{"compound": "NiRhAs", "space_group": "P4/nmm", "system": "r2SCAN structure", "method": "r²SCAN with spin–orbit coupling + Boltzmann transport with a constant mean free path", "remark": "the same calculation in r2SCAN missed its lab check", "apparent charge-carrier density from the modulus of the mean Hall constant at 295 K [×10²² cm⁻³]": 2.41, "Hall mobility μH at 295 K per nanometer of mean free path [cm²/Vs]": 0.878}
{"compound": "RhLaGe3", "space_group": "I4mm, #107", "system": "r2SCAN-relaxed structure", "method": "HSE06 + Boltzmann transport with a constant mean free path", "remark": "the same calculation in r2SCAN missed its lab check", "apparent charge-carrier density from the modulus of the mean Hall constant at 295 K [×10²² cm⁻³]": 4.80, "Hall mobility μH at 295 K per nanometer of mean free path [cm²/Vs]": 0.655}